DFT results

optB86b-vdW on r2SCAN geometries run on orthorhombic TiSi in Pnma, Sc diffusion by exchange with a vacancy, Ti-site substitution plus Ti vacancy, b < c < a cell convention (remark: the same calculation in r2SCAN missed its lab check) finished: activation energy of diffusion at a fixed vacancy concentration = 3.10 eV
RPBE on r2SCAN geometries run on orthorhombic IrSi in Pnma, Be diffusion by exchange with a vacancy, at a Si lattice site with a paired Si vacancy, cell axes ordered b < a < c (remark: the same calculation in r2SCAN missed its lab check) finished: activation energy of diffusion at a fixed vacancy concentration = 0.63 eV
PBEsol on r2SCAN geometries run on hexagonal V₂AlC in P6₃/mmc, Zr diffusion by exchange with a vacancy, substitutional on the Al site, paired with V_Al (remark: the same calculation in r2SCAN missed its lab check; an upper bound) finished: activation energy of diffusion at a fixed vacancy concentration = 0.81 eV
r²SCAN run on hexagonal NbSi₂ in P6₂22, Be diffusion by exchange with a vacancy, substitutional on the Si site, paired with V_Si (remark: this method missed its lab check) finished: activation energy of diffusion at a fixed vacancy concentration = 0.95 eV
PBEsol on r2SCAN geometries run on orthorhombic ZrSi₂ in Cmcm, Co diffusion by exchange with a vacancy, replacing Si, paired with a vacancy on the Si sublattice, axis lengths c < a < b (remark: the same calculation in r2SCAN missed its lab check) finished: activation energy of diffusion at a fixed vacancy concentration = 1.28 eV
r²SCAN run on RhAl in Pm-3m, Os migration by the vacancy mechanism, starting from Os on Al's site and a vacancy of Al, whose lowest pair has Os moved to Rh's site (remark: this method missed its lab check; an upper bound) finished: activation energy of diffusion at a fixed vacancy concentration = 1.92 eV